First-principles data

Q: What does DFT (PBEsol) give for scandium yttrium nitride (ScYN2) (No. 47)?
A: The formation energy is -1.93 eV/atom.

Q: What does DFT (PBEsol) give for Ba2Sr2CuPdO4Se2 (I-4m2)?
A: The formation energy is -1.81 eV/atom.